Simulation summary

formula	system	method	remark	shortest interatomic distance from Rh [Å]
interstitially incorporated Rh in amorphous MgAl<sub>2</sub>O<sub>4</sub>	charge +1, mean over cells' lowest sites	r²SCAN	this method missed its lab check; a learned potential made the glass	2.23